Computed values

## a-In-Ga-O (cation ratio In:Ga = 1:2), no defects, quench #5
LAK ΔSCF on r²SCAN geometries results
remark: such values missed their lab check; a learned potential made the glass
Δ(ΔBE) vs. crystalline In2O3 (mean O 1s BE minus mean In 3d BE): 0.10 eV
shift in mean XPS binding energy difference (O 1s − Ga 2p), referenced to crystalline β-phase Ga2O3: -0.27 eV